Ho6OsO12 (R-3); r2SCAN meta-GGA (remark: 4f levels left out); energy above the convex hull 0.0 meV per atom; density 9.08 g/cm3; total moment (4f moments not included) 0.00 μB per formula unit; formation enthalpy with spin-orbit coupling -3.380 eV per atom
CaCuN (Cmcm); r2SCAN meta-GGA; hole effective mass along c 0.50 m_e; hole mass along the a-axis 1.4 m_e; m*_h,b 6.1 m_e
Sc3Mg4Al (Immm); r2SCAN meta-GGA; reflectance (λ = 450 nm) 59 %; reflectance (λ = 550 nm) 67 %; reflectance (λ = 633 nm) 68 %; reflectance (λ = 650 nm) 68 %
K2Li3F5 (Amm2); r2SCAN meta-GGA; minimum lithium–fluorine bond distance d_min 1.81 Å; minimum potassium–fluorine bond distance d_min 2.64 Å
NaCa3IrO6 (R-3c); r2SCAN meta-GGA; electron effective mass in the ab plane 5.8 m_e; conduction-band effective mass along c 8.4 m_e
RaSO4 (Pnma); r2SCAN meta-GGA; average volume per atom 15.5 A^3/atom
C14H10F2N2 (P21/c); HSE06 hybrid DFT; calculated bandgap 3.07 eV
half-Heusler NbRuSb; r2SCAN + spin-orbit coupling; spin splitting ΔE_VB 0.00 meV; magnitude of the conduction-band spin splitting 0.00 meV
NiCo3Se8 (C2/m); r2SCAN+rVV10; free-carrier plasma frequency 3.74 eV; root-mean-square Fermi velocity 4.11 ×10⁵ m/s; ρλ 16.3 ×10⁻¹⁶ Ω m²; smallest intraband plasma frequency 2.81 eV; ω_p,max 4.16 eV; resistivity scaling figure of merit ρλ for the best axis 13.4 ×10⁻¹⁶ Ω m²
NaBiWO4(SeO4) (I-4); r2SCAN meta-GGA; formation energy -1.64 eV per atom
CsTlRhF6 (P312); r2SCAN meta-GGA; energy above the convex hull 60 meV per atom; energy of cohesion 3.64 eV per atom; density 4.61 g/cm3; formation enthalpy with spin-orbit coupling -2.129 eV per atom
BaCuCrTe3 (P21/m); r2SCAN+rVV10; energy above the convex hull 42 meV per atom; energy of cohesion 3.83 eV per atom; density 6.25 g/cm3; formation enthalpy with spin-orbit coupling -0.883 eV per atom
Rb2InBr3 (C2/c); r2SCAN+rVV10 shifted to the HSE06 gap; refractive index at 589 nm for light polarized at 47° to a 1.90; RI at 589 nm (29° from the c axis) 1.90; refractive index at 589 nm for light polarized along b 1.97
Sr2P (Cmce); r2SCAN+rVV10; Sr-site V_zz 1.18 ×10²¹ V/m²; Sr-site field-gradient asymmetry parameter 0.05; abs(C_Q) for Sr 8.68 MHz; highest nuclear quadrupole resonance frequency of strontium 1.45 MHz; P-site V_zz 2.07 ×10²¹ V/m²; P-site field-gradient asymmetry parameter 0.06
Nb2Mo (I4/mmm); r2SCAN meta-GGA; partial DOS of Nb 4d states at E_F per eV and Nb atom 0.71; partial DOS of Mo 4d states at E_F per eV and Mo atom 0.71
Zr9Co2P4 (P4/mbm); r2SCAN meta-GGA (remark: metallic, and in good metals electrons carry most of the heat); bulk modulus divided by modulus of rigidity 1.65; v_l 6.26 km/s; sound velocity v_T (shear mode) 3.62 km/s; average acoustic velocity 4.02 km/s; Debye temperature 458 K; minimum lattice contribution to the thermal conductivity 1.1 W/mK